We ran r²SCAN on Ca4SiO2 (space group Amm2) (remark: the magnetic order is undecided) and found that its site magnetic moment (max.) is 0.29 Bohr magnetons, its μ<sub>0M</sub> is 0.01 T and its magnitude of the spin polarization at the Fermi level is 3 %.